First-principles data

1. ZrTiNb2I12 (space group C2/m): rev-vdW-DF2 density of electronic states g(E) within roughly 0.4 eV on either side of the Fermi level 0.872 states/eV per atom, spin polarisation of the electronic states near the Fermi level 6.05 %, largest atomic spin magnetic moment 0.157 μ_B
2. Ba₂Co₃O₅ (space group Immm): PET-OMat-S (machine-learned potential) Debye temperature (elastic) 367.1 K
3. B₂AlIn₅Sb₄As₄ (space group Imm2): PET-OMat-S (machine-learned potential) Voigt–Reuss–Hill shear modulus 25.71 GPa, modulus of elasticity (Hill average) 66.42 GPa, maximum zone-centre phonon frequency ω_max of the modelled cell 475.6 cm^-1, mixing enthalpy with respect to Cmm2 BAl₃Sb₂As₂ and Cmm2 BIn₃Sb₂As₂ 9.610 meV atom⁻¹, ν_H 0.292, H_V (empirical estimate) 3.882 GPa
4. RuZn3 (space group I4/mmm), (100) surface, 5.6 Å film: DFT (LDA) (remark: doubtful: it includes the strain energy of another functional's geometry) surface energy 2.44 J m⁻²
5. Cu₂HfS₃ (010) surface (space group P2₁/m), slab thickness = 9.1 Å: DFT-r2SCAN theoretical direct band gap 0.507 eV
6. TiCoNiCu (space group P4mm), (110) surface, 4.2 Å film: DFT-PBEsol work function φ 4.49 eV
7. Co₆BGe₂ (space group P6̄2m), substitutional Ga on the Ge site, sublattice concentration 1/6: DFT-HSE06 (remark: doubtful: the cells may be in different spin or electronic states, so their differences needn't come from the stated change) density of electronic states g(E) within roughly 0.4 eV on either side of the Fermi level 0.203 states/eV per atom, spin polarisation of the electronic states near the Fermi level -22.85 %, total magnetic moment per cell 25.76 μ_B, largest atomic spin magnetic moment 1.739 μ_B
8. triclinic CaGe₂O₅, substitutional Rh on the Ge site (site 1 of 3), sublattice concentration 1/8: DFT-HSE06 theoretical largest gap near E_F 2.216 eV, theoretical HOMO-LUMO gap 2.216 eV, total magnetic moment per cell 1 μ_B, largest atomic spin magnetic moment 0.529 μ_B
9. TiNi₂CuAl₂ (010) surface (space group Amm2), slab thickness = 8.5 Å: DFT-HSE06 work function φ 4.53 eV
10. Ta2Mo3 (space group P4/mmm), (110) surface, 9.0 Å film: DFT-r2SCAN surface energy 2.93 J m⁻²
11. beta-CuCNS (space group P6₃mc), substitutional Bi on the Cu site, sublattice concentration 1/8: DFT-HSE06 (remark: doubtful: it includes the strain energy of another functional's geometry) substitution energy E_sub 2.75 eV
12. Ti₂CuH₂ (100) surface (space group I4/mmm), slab thickness = 7.8 Å: DFT-HSE06 work function φ 3.66 eV
13. Zr₈CN₇ (space group P4/mmm), neutral N vacancy (site 4 of 4), 32 atoms/cell: DFT-r2SCAN average nearest-neighbor outward relaxation at the defect site 0.030 Å, maximum atomic displacement in the host lattice 0.040 Å
14. Sn3Br2I4 (space group P-3m1): r2SCAN+rVV10 heat of formation -0.86 eV per atom
15. TiIrSi (space group Pnma), substitutional Sn on the Ir site, sublattice concentration 1/8: DFT-HSE06 density of electronic states g(E) within roughly 0.4 eV on either side of the Fermi level 0.394 states/eV per atom
16. Pb₂SSe (101) surface (space group I4₁/amd), slab thickness = 10.7 Å: HSEsol (remark: doubtful: it includes the strain energy of another functional's geometry) surface energy 0.28 J m⁻²